Within r2SCAN molecular dynamics, the recoil ejection of S from the surface of clean Cu(111) surface after addition of 9.1 S/nm² (6.884 eV primary knock-on atom S in the topmost position, 3 S–Cu bonds to the slab, directed along the normal toward vacuum, 0.66 nm² cell, 0 K, one simulation) is found to have a maximum restoring force F_max on S of 4.03 eV/Å, a vertical distance risen by S at the point of strongest force of 0.97 Å, a θ_exit (from the surface normal, as the S comes clear) of 42 deg, a parallel kinetic energy E∥ of S on clearing the surface of 0.17 eV, a slab kinetic energy as the S atom clears the surface of 0.54 eV and a max. displacement in the slab as the S gets clear of 0.57 Å.